Fe2CoNiB4 (Cm)
functional: DFT (PBEsol)
remark: doubtful: it relaxed to a cell whose proportions differ from the given one's by over 8%
volume per atom: 7.7 Å3/atom